Q: What does r²SCAN+rVV10 give for Zr7HfC6N2 in C2/m, no. 12 (remark: doubtful: it includes the strain energy of another functional's geometry)?
A: The energy of mixing from HfZr7N8 and HfZr7C8 in the C2/m structure is -51.40 meV/atom.